SnTi3N in Cmcm; PBEsol+DMFT; highest long-lived on-site d-electron moment in the paramagnetic (PM) phase: 0.179 μB; maximum short-time (τ = 0) d-shell moment: 1.604 μB; quasiparticle mass enhancement factor m*/mb: 1.232
WC-type molybdenum mononitride in P-6m2; PBEsol+DMFT; highest long-lived on-site d-electron moment in the paramagnetic (PM) phase: 0.098 μB; maximum short-time (τ = 0) d-shell moment: 1.699 μB; quasiparticle mass enhancement factor m*/mb: 1.115